rhombohedral MgCd7Te8 (space group R3m), Se-on-Te substitution (site 2 of 8), 1 in every 24 substituted by SevenNet-0 (machine-learned potential) -> substitution energy -0.24 eV
orthorhombic TiNb5Ge2 (space group Amm2) by r2SCAN+D3(BJ)-ATM -> volume 16.7 Å³ per atom
orthorhombic La3Al3Si (space group Imm2), (010) slab, 6.6 Å thick by DFT-LDA -> work function 3.34 eV
tetragonal LaGaAl3 (space group I4mm), (100) slab, 6.4 Å thick by BEEF-vdW -> work function 4.16 eV